Task: estimate the TASK on r²SCAN geometries result for bulk AlSb (F-43m) in which 1.56% of the antimony sites are occupied by silicon (impurity density 2.7×10²⁰ cm⁻³) (ordered doping with neutral centers, lattice parameters constrained to undoped r2SCAN+rVV10 values, excluding spin-orbit coupling) (remark: not checked against measurements).
Answer: undoped-host L-valley offset E_L − E_c 0.373 eV, L-valley energy shift with respect to the CB edge due to doping -0.001 eV, Γ-valley energy relative to the conduction band minimum in the undoped host 0.956 eV and change in Γ-valley energy upon doping, measured from the conduction band edge 0.003 eV

Q: What does TASK on r²SCAN geometries give for bulk ZnTe (F-43m) in which 3.12% of the zinc sites are occupied by sodium (impurity density 5.6×10²⁰ cm⁻³) (ordered doping with neutral centers, lattice parameters constrained to undoped r2SCAN+rVV10 values, excluding spin-orbit coupling) (remark: not checked against measurements)?
A: The undoped-host L-valley offset E_L − E_c is 0.259 eV and the L-valley energy shift with respect to the CB edge due to doping is 0.016 eV.

Q: What does DFT-r2SCAN give for GaP (F-43m) with S on 1.56% of the P sites (3.9×10²⁰ cm⁻³) (periodic array of neutral dopants, at the undoped r2SCAN lattice, no spin-orbit coupling) (remark: not checked against measurements)?
A: The undoped-host L-valley offset E_L − E_c is 0.184 eV, the L-valley energy shift with respect to the CB edge due to doping is 0.017 eV, the Γ-valley energy relative to the conduction band minimum in the undoped host is 0.486 eV and the change in Γ-valley energy upon doping, measured from the conduction band edge is -0.068 eV.